Simulation summary

Q: What does DFT (r2SCAN) give for an In atom (bonded to 5 O; 3.47 Å from the defect) at an O vacancy (charge 0; the missing O was bonded to 3 In and 1 Zn; nearest metals In at 2.0 Å, In at 2.2 Å, In at 2.5 Å, Zn at 3.3 Å and In at 3.5 Å) in amorphous In-Zn-O with In:Zn = 5:1 (remark: not checked against measurements; a learned potential made the glass; it may ionize in a larger cell; with the core hole its sign may differ)?
A: The In 1s XPS binding energy shift (initial-state approximation) referenced to the mean of all In sites in the defect-free film is 0.64 eV and the initial-state In 1s core-level binding energy shift relative to the same atom in the defect-free structure is 0.09 eV.

Q: What does HSE06 ΔSCF on r2SCAN geometries give for a hydroxyl's O at an O vacancy holding two H (charge +2) in amorphous In-Zn-O with In:Zn = 1:1 (remark: a learned potential made the glass; without the cell's charged background, about 0.2 eV higher per unit of positive charge; some sites aren't minima in HSE06; some sites include a lasting rearrangement of the glass)?
A: The O 1s BE shift vs. the defect-free film's O mean (average of 7 sites) is 1.53 eV, the shift in O 1s core-electron binding energy (ΔCEBE) from the O average of the film without defects, minimum of 7 sites is 1.35 eV and the highest O 1s core-level shift among 7 sites, relative to the mean O 1s binding energy of the defect-free film is 1.92 eV.

Task: estimate the PBEsol ΔSCF on r2SCAN+rVV10 geometries result for a surface O atom (bonded to H and Si, and to Sr of the adsorbate; 0.1 Å above the adsorbate-free surface's top heavy atom) beside intact adsorbed Sr(C5Me5)2 on α-cristobalite SiO2(101) with 4.9 single silanols per nm² (coverage 0.61 per nm²) (remark: its lab check passed, but had no case like this; at best metastable, as a reacted form is lower).
Answer: O 1s core-level binding energy (CLBE, from the surface's pre-adsorption vacuum level, aligned to one measured peak) 538.50 eV and O 1s relative binding energy (substrate line set to zero) 0.56 eV

Task: estimate the RPBE//rev-vdW-DF2 result for AlH2F* dissociation to AlHF* + H* on the (110) face of Al-terminated D0₂₃ (ZrAl3-type) ZrAl3 (remark: this method puts whole depositions too far uphill).
Answer: ΔE of reaction with adsorbates at infinite separation 0.12 eV

Task: estimate the r2SCAN+rVV10 result for ZnEt2 adsorbed on AlN(0001), with OH on three in four of the top Al atoms and H2O on the rest (coverage 1.00 per nm², intact) (remark: the slab has an unscreened polarization field; the surface is metastable, as it has a lower form).
Answer: surface distortion energy 0.66 eV, adsorbate deformation energy 0.88 eV, ΔE_int of the deformed adsorbate and slab -2.35 eV and nonlocal vdW term of the adsorption energy -0.41 eV

Task: estimate the r2SCAN+rVV10 result for wurtzite AlN with Si on 8.33% of the cation sites and C on 8.33% of the anion sites (stress-free, one quasi-random Al44Si4C4N44 cell, uniform polarization reversal through the layered hexagonal structure) (remark: this method missed its lab check; real films switch at far lower fields).
Answer: E_c (intrinsic, max. path slope, forward) 31.2 MV/cm and intrinsic coercive field from max. dE/dP along the path, backward switching 31.6 MV/cm

Q: What does optB88-vdW on rev-vdW-DF2 geometries give for an ordered monolayer of the sulfonic acid C18H38O3S (R-SO3H → RSO3* + H*, R = octadecyl, H* on a surface anion) on adsorbate-free monoclinic ZrO2(001) surface (remark: not checked against measurements; the surface may rebuild to a lower form; a small difference, which magnifies errors; at one density or more, includes a rearrangement of the surface)?
A: The grafting energy per additional molecule between grafting densities of 2.48 and 3.73 nm⁻² (negative = favourable) is -5.3 eV.

Task: estimate the DFT (r2SCAN) result for Rh migration by the interstitial mechanism in NbSi2 (P6222).
Answer: local magnetic moment on Rh in the transition state 0 μB, relaxation volume ΔV_rel at the transition state 19.4 Å3, nearest rhodium-silicon distance at the transition state 2.19 Å and nearest rhodium-niobium distance at the transition state 2.58 Å

Task: estimate the BEEF-vdW on rescaled rev-vdW-DF2 geometries result for inward diffusion of O at the TiN(100) surface (from the most stable adsorbed state of O to its most stable absorbed state at depth ≤ 2.15 Å, at 1.4 atoms/nm²) (remark: not checked against measurements).
Answer: ZPE-uncorrected overall barrier 3.34 eV

Q: What does r2SCAN+rVV10 on rescaled r2SCAN geometries give for O_i in Re (P63/mmc, No. 194) (H2O/H2 atmosphere at 1 bar per gas, in the absence of compound formation) (remark: the same calculation in r2SCAN missed its lab check on heats of solution)?
A: The log10 of the oxygen solubility (atoms per host atom) at 100 °C is -33.2, the log10 of the oxygen solubility (atoms per host atom) at 400 °C is -19.4 and the log10 of the oxygen solubility (atoms per host atom) at 800 °C is -12.9.

Task: estimate the DFT (PBEsol) result for substitutional Ni on the Au site at the 1/2⟨110⟩ edge dislocation in Au (Fm-3m, No. 225) (b = 1/2⟨110⟩, line direction ⟨112⟩, slip plane (111), defect spacing of 10.0 Å along the line).
Answer: nearest-neighbor distance of Ni in the bulk 2.82 Å and Lowdin charge of Ni, bulk 0.18 e

Q: What does DFT (r2SCAN) give for an In atom (bonded to 6 O; 3.97 Å from the defect) at an O vacancy with one H 3.3 Å away (charge -1; as H on metal; the missing O was bonded to 3 In and 1 Zn; the metals nearest to the vacant site are In at 1.7 Å, In at 2.1 Å, In at 2.5 Å, In at 2.7 Å and Zn at 3.7 Å) in amorphous multicomponent oxide with In, Ga and Zn cations in a mole ratio of 3:1:2 (remark: such values missed their lab check, which had only other elements; a learned potential made the glass; it may ionize in a larger cell; metals trap two of the electrons, and in HSE06 such forms are almost never as stable as charge +1)?
A: The C_Q (e²qQ/h) of ¹¹⁵In is -264 MHz and the electric field gradient asymmetry parameter is 0.09.

Q: What does rev-vdW-DF2 give for the band of the antisymmetric deformation of CH3 bonded to C (2 modes per cell) at the reacting site after the step Si-H* + Hf(NEtMe)4 → Si-NEtMe* + HfH(NEtMe)3 on H–Si(100)(2×1) with one Si–H bond per dimer atom (in-plane cell area of 1.2 nm²) (remark: not checked against measurements; the product may have lower forms)?
A: The infrared band strength per cell for out-of-plane polarisation is 4.4 km/mol.

Q: What does ωB97X-D3(BJ) give for the homogeneous gas reaction in which PtCl2(CO)2 and GeH4 swap ligands to yield PtHCl(CO)2 and GeH3Cl?
A: The TS entropy at 298 K and 1 bar relative to separated reactants (singlet pathway, step 1 of 2) is -140.9 J/(mol K) and the zero-point vibrational energy (ZPVE) of the transition state relative to the separated reactants for singlet step 1 of 2 is 2.6 kJ/mol.

Q: What does rev-vdW-DF2 give for a parallel bilayer of H-WTe2 on SnS2 in AbC BcB stacking (stacking notation starts at the bottom, capitals mark anions, common in-plane lattice imposed on the layers) (remark: not checked against measurements; rough, as the gap is nearly or fully closed)?
A: The VBM relative to the vacuum level above is -4.994 eV and the CBM energy referenced to the top-surface vacuum level is -4.981 eV.

Q: What does PBE0-D3(BJ)/SMD//B3LYP-D4 with no outer waters give for the aqueous conversion of [Y(C2HO4)(H2O)6]²⁺ (square antiprismatic, singlet, ligand bound by 2 carboxyl O, protonated at carboxyl O) to [Y(C2HO4)(H2O)7]²⁺ (dodecahedral, singlet, ligand bound by 1 carboxyl O, protonated at carboxyl O) (balanced by liquid water; ligand, in any protonation state: oxalate) (remark: not checked against measurements)?
A: The ΔG⦵ at 25 °C is 20.6 kJ/mol.